Computed values

Crystal, Case, Method, Remark, Energy change on moving the solute from a substitutional site in bulk Cu to the segregation site [eV]
Pd at the Σ11 (113)[1-10] symmetric tilt grain boundary in fcc Cu, "substituting on the most compressed Cu site, one solute atom per 0.85 nm²", r2SCAN, this method missed its lab check, 0.04